Formula & System & Functional & Lattice thermal conductivity along c at 600 K by the Boltzmann equation in r2SCAN [W/(m K)] \\
\hline
orthorhombic Ca$_2$Sn & temperature: 600 & r2SCAN & 0.77 \\